DFT results

IrNi2 [I4/mmm], (001) surface, 10.3 Å film
functional: r²SCAN
density of states within about 0.2 eV of the Fermi level: 1.579 states/eV per atom

magnesium platinum gallium germanide Mg3PtGa3Ge2 [P-62m]
functional: BEEF-vdW
density of states within about 0.2 eV of the Fermi level: 0.179 states/eV per atom

intermetallic Fe4Co2PtNi [P4/mmm], Al(Pt), site fraction 1/4
functional: PBEsol+DMFT
largest lasting moment of a d shell in the paramagnet: 1.951 μB
largest instantaneous moment of a d shell: 2.451 μB

H4MnSOCl2 [C2]
functional: LDA
magnetic moment: 0.56 μB/atom